First-principles data

## UIrSi3(100) surface (I4mm), 8.2 Å film
GGA-PBEsol results
density of states N(E) averaged over approximately EF ± 0.2 eV: 1.502 states/eV per atom
spin polarisation near the Fermi level: 75.48 %
highest spin moment of any atom: 2.060 μB